compound  space group  case  method  volume [Å³/atom]
ordered Sn0.5Ge0.5Te2  Cmc21  (010) plane strained biaxially by +0.75%  LDA  30